Simulation summary

We ran r2SCAN meta-GGA on NiPtZn [Amm2] and found that its nickel 3d occupation number per atom is 8.9, its occupied Ni 3d band center relative to the Fermi level is -1.51 eV, its platinum 5d occupation number per atom is 9.2, its occupied Pt 5d band center relative to the Fermi level is -3.55 eV, its zinc 3d occupation number per atom is 10 and its occupied Zn 3d band center relative to the Fermi level is -7.40 eV. When Ga$_{4}$V$_{2}$Y [I4/mmm] is calculated with r2SCAN meta-GGA, the gallium 4p occupation number per atom is 2.3 and the occupied Ga 4p band center relative to the Fermi level is -3.41 eV. We ran r2SCAN meta-GGA on ordered LiIn$_{0.5}$Al$_{0.5}$F$_{3}$ [Imm2] and found that its fluorine 2p occupation number per atom is 5.7 and its centre of gravity of the occupied F 2p states with respect to the top of the valence band is -3.97 eV. We ran r²SCAN+rVV10 on ordered Cs$_{1.5}$Na$_{0.5}$NpTe$_{3}$ [C2/m] and found that its cesium 5p occupation number per atom is 6.0, its centre of gravity of the occupied Cs 5p states with respect to the top of the valence band is -8.35 eV, its neptunium 6d occupation number per atom is 2.3, its neptunium 5f occupation number per atom is 4.0, its centre of gravity of the occupied Np 5f states with respect to the top of the valence band is -0.75 eV and its tellurium 5s occupation number per atom is 1.7. We ran r2SCAN meta-GGA on FeNbPtRu [Pmmm] and found that its niobium 4d occupation number per atom is 4.2, its occupied Nb 4d band center relative to the Fermi level is -3.16 eV, its iron 3d occupation number per atom is 6.6, its occupied Fe 3d band center relative to the Fermi level is -2.84 eV, its ruthenium 4d occupation number per atom is 7.4 and its occupied Ru 4d band center relative to the Fermi level is -2.56 eV. We ran r2SCAN meta-GGA on HfNi$_{4}$Sc$_{2}$Si$_{4}$ [Immm] and found that its silicon 3p occupation number per atom is 3.2 and its occupied Si 3p band center relative to the Fermi level is -3.52 eV. When AgO$_{5}$SnV [C2/c] is calculated with r2SCAN meta-GGA, the vanadium 3d occupation number per atom is 2.9, the centre of gravity of the occupied V 3d states with respect to the top of the valence band is -4.43 eV, the oxygen 2p occupation number per atom is 4.9 and the centre of gravity of the occupied O 2p states with respect to the top of the valence band is -3.36 eV. When NiMo3S4 [P-1] is calculated with r2SCAN meta-GGA, the nickel 3d occupation number per atom is 8.7, the occupied Ni 3d band center relative to the Fermi level is -1.95 eV, the molybdenum 4d occupation number per atom is 5.2, the occupied Mo 4d band center relative to the Fermi level is -2.83 eV, the sulfur 3p occupation number per atom is 4.5 and the occupied S 3p band center relative to the Fermi level is -4.43 eV.